Crystal; Space group; Theory; Cell volume per atom [Å3/atom]
ScAuZnAl; F-43m, cubic; HSE06 hybrid DFT; 17